Simulation summary

When the reaction Hf(NMe2)4 → Hf(NMe2)3* + NMe2* (Hf(NMe2)4 = tetrakis(dimethylamido)hafnium) at a full inhibitor layer of butylphosphonic acid (bound by BuPO3H2 → PC4H10O3* + ½ H2; 5.9 per nm²) on bare Mo(110) (1.54 nm² cell, gas at 10 Pa) is calculated with transition-state theory on r2SCAN+rVV10 (remark: not checked against measurements; a structure isn't fully relaxed; a surface atom is drawn up, over an unknown barrier; an inhibitor lifts off the surface, over an unknown barrier; from a constrained structure, not a true saddle; includes a rearrangement of the surface; its electronic state is in doubt; the inhibitors move aside, over an unknown barrier; the top may be a constrained point on the way into the layer; with estimated vibrations), the log₁₀ of the Arrhenius prefactor for the surface reaction starting from the adsorbed state, in s⁻¹, at 250 °C is 9.1 and the log10[k(250 °C)/s⁻¹] for the adsorbed precursor state reacting is -53.6.
We ran r2SCAN with semicore states on a Ga atom (bonded to 4 O at 1.82 to 1.90 Å) (the highest in coupling of 3 such) in amorphous In-Ga-Zn-O (In:Ga:Zn = 1:4:1) (quenched, defect-free, sample ID 1) (remark: such values missed their lab check; a learned potential made the glass) and found that its quadrupole interaction constant C_Q of the ⁷¹Ga nucleus is 14.4 MHz.
We ran DFT-PBEsol on Lu/Ta-codoped HfO₂ in the antipolar Pbca phase, 12.5 cation% Lu and 12.5 cation% Ta (zero pressure, one Hf₂₄Lu₄Ta₄O₆₄ SQS) (remark: not checked against measurements) and found that its calculated band gap (counting any defect levels) is 3.44 eV.
When an interstitial H atom paired with an As vacancy defect (Hᵢ–Vac_As) in gallium arsenide (charge +1, spin 1/2, about Cs symmetry, nucleus: As with 4 Ga at 2.45 Å, 6.22 Å from the atom with the most spin) is calculated with PBEsol on HSE06 geometries (remark: this charge is never the stable one; rough, as it's sensitive to the k-mesh), the quadrupole coupling constant e²qQ/h of ⁷⁵As is 10.2 MHz.
We ran ωB97X-D3(BJ) on gaseous Mo(CO)(CNMe) (name: carbonyl(methyl isocyanide)molybdenum) (remark: a ground state's spin is unsure) and found that its smallest molybdenum–carbon internuclear separation (central atom to ligand) is 1.875 Å, its longest centre–ligand distance r_max(Mo–C) is 1.944 Å and its C-Mo-C bond angle is 78 degrees.
When an O atom (bonded to 2 In and 1 Ga; 3.38 Å from the defect) at an O vacancy (charge 0; the missing O was bonded to 2 In and 1 Ga; nearest metals In at 1.7 Å, In at 1.8 Å, Ga at 2.4 Å, In at 3.0 Å and Ga at 3.4 Å) in amorphous In-Ga-Zn-O (In:Ga:Zn = 3:2:1) is calculated with HSE06 on r2SCAN geometries (remark: such values missed their lab check; a learned potential made the glass), the ¹⁷O C_Q is 3.09 MHz.
We ran DFT-PBEsol on B at the Si position (BSi) in tungsten disilicide [I4/mmm, No. 139] (remark: not checked against measurements) and found that its formation energy relative to the most stable B site in the extreme W-rich limit, where a native defect has zero formation energy is 0.00 eV, its formation energy relative to the most stable B site in the extreme Si-rich limit, where a native defect has zero formation energy is 0.10 eV and its defect formation energy relative to the lowest-energy B site, with chemical potentials halfway between their extremes is 0.00 eV.
We ran DFT (LDA) on wurtzite AlN doped with 33.3% La on the cation sites ((0001) film, equibiaxial strain 0%, one SQS realization, cell contents Al₃₂La₁₆N₄₈) (remark: not checked against measurements) and found that its stiffened longitudinal acoustic velocity along c is 7.05 km/s.
We ran ωB97M-V//PBE0-D3(BJ) on gaseous Cu(hfac)2(CO) (hfac: hexafluoroacetylacetonato) and found that its ground-spin-state multiplicity is 2.
We ran optB88-vdW//rev-vdW-DF2 on the reaction HCOOH* → CHOH* + O* on Rh(211) precovered with 1.7 hfac per nm² (1.78 nm² cell, hfac: hexafluoroacetylacetonate) (remark: the same calculation in rev-vdW-DF2 missed its lab check on clean surfaces' barriers; the search may have missed a lower arrangement of the layer) and found that its activation energy from the adsorbed reactant is 1.16 eV and its reverse barrier referenced to the products adsorbed separately is 0.99 eV.
We ran harmonic transition-state theory on RPBE//rev-vdW-DF2 on H atom transfer from adsorbed SiHOH to the Si-terminated (112) surface of tetragonal MoSi₂, leaving SiOH* and found that its log10(k1/s⁻¹), forward step, T = 200 °C is 5.2, its log10(k1/s⁻¹), forward step, T = 300 °C is 6.5 and its log10(k1/s⁻¹), forward step, T = 400 °C is 7.4.
When the gas-phase dissociative electron attachment e⁻ + PCl2(NHMe) → PCl2 + NHMe⁻ is calculated with B2GP-PLYP-D3(BJ)//ωB97X-D3(BJ) (remark: not checked against measurements), the thermodynamic threshold energy at 0 K is 2.92 eV.
We ran r2SCAN+rVV10 on fully Si–OH terminated 4H-SiC(0001) (one OH per top Si) after Cl replaces 6.1 × 10¹⁴ OH per cm² (lateral cell area of 0.98 nm²) (remark: on the hexagonally stacked one of this polytype's two terraces; the starting surface has a lower form; this method missed its lab check on level shifts) and found that its surface-modification-induced change in vacuum level relative to the electrostatic potential at the slab center is 0.77 eV.
When the reaction O-Mo(NtBu)2(NMe2)* → O-Mo(NtBu)(NMe2)(NH)* + Me2C=CH2 (alkene elimination; following O-H* + Mo(NtBu)2(NMe2)2 → O-Mo(NtBu)2(NMe2)* + HNMe2; the grafted Mo is bonded to one O of the surface) on α-cristobalite SiO2(101) with 4.9 single silanols per nm² (1.63 nm² cell) is calculated with transition-state theory on ωB97M-V//r2SCAN+rVV10 (remark: not checked against measurements; a lower path may exist), the log10 k_int (k_int in s⁻¹, from an intermediate) at 100 °C is -15.9, the log10 k_int (k_int in s⁻¹, from an intermediate) at 200 °C is -9.6, the log10 k_int (k_int in s⁻¹, from an intermediate) at 300 °C is -5.5 and the log10 k_int (k_int in s⁻¹, from an intermediate) at 400 °C is -2.6.
When a surface Co atom (bonded to 5 Si, and to O of the adsorbate; 0.5 Å below the adsorbate-free surface's top heavy atom) beside reacted O3 (split into 2 × O (on Si) and O (on Co and Si)) on pristine CoSi₂(111) terminated by a complete Si–Co–Si triple layer (surface coverage 0.91 nm⁻²) is calculated with PBEsol ΔSCF on r2SCAN+rVV10 geometries (remark: its lab check passed, but had no case like this; other products may be lower), the Co 2p3/2 CLS relative to the substrate component is -0.43 eV.
We ran DFT (r2SCAN) on an O atom (bonded to 2 In, 1 Ga and 1 Zn; 3.88 Å from the defect) at an O vacancy (charge 0; the missing O was bonded to 1 In, 1 Ga and 2 Zn; nearest metals Zn at 1.8 Å, Ga at 1.9 Å, In at 2.0 Å, Zn at 2.5 Å and Zn at 3.7 Å) in amorphous InGaZnO4 (cooled at 270 K/ps) (remark: not checked against measurements; a learned potential made the glass; with the core hole its sign may differ) and found that its O 1s XPS binding energy shift (initial-state approximation) referenced to the mean of all O sites in the defect-free film is 0.30 eV and its initial-state O 1s core-level binding energy shift relative to the same atom in the defect-free structure is -0.05 eV.